[PET-MAD-S 1.6 (machine-learned potential)] LiCaSb [Pnma]: volume per atom = 24.5 Å^3/atom
[PBEsol] NiAu [P4/nmm]: volume per atom = 13.7 Å^3/atom
[vdW-DF-C09] Bi2Sb2SeTe5 [P2/m]: volume per atom = 32.0 Å^3/atom
[HSE06] ordered Sr0.5Ca1.5Ge [Pmc21]: volume per atom = 29.6 Å^3/atom
[PBEsol] LaRhGe [C2/m]: volume per atom = 21.4 Å^3/atom
[PBEsol] Na4Ag2ICl5 [C2/m]: volume per atom = 22.8 Å^3/atom
[r2SCAN] Sc4Ge2O [I4/mmm]: volume per atom = 18.1 Å^3/atom
[PET-OMAD-S (machine-learned potential)] Cd4SnGe3As8 [I-4m2]: volume per atom = 25.9 Å^3/atom
[r2SCAN] SrGeV2O8 [C2/m]: volume per atom = 13.8 Å^3/atom
[EAM (force field)] Mo5Al3 [I4/mcm]: volume per atom = 15.9 Å^3/atom
[MACE-MPA-0 (machine-learned potential)] Ni5Pd3B4 [Cm]: volume per atom = 10.7 Å^3/atom
[SevenNet-0 (machine-learned potential)] SrCaAu2Ga2 [C2/m]: volume per atom = 23.9 Å^3/atom